First-principles data

[r2SCAN+rVV10] SiOₓ glass (x = 1.75, simulated as Si40O70), reaction Si-O + HCl → Si-Cl + H-O of one molecule with one Si-O bond, at one 1.64 Å bond picked for a low product, with the attacked Si bonded to 3 O and 1 Si, and the leaving O to 2 Si at an angle of 139° to the bond, at the transition state (remark: the glass is a bond-switching model): Bader charge on the attacked Si atom = 2.21 e, QTAIM charge of the leaving O atom = -1.53 e, Bader charge on the Cl atom of the molecule = -0.67 e, Bader charge of the transferred hydrogen = 0.61 e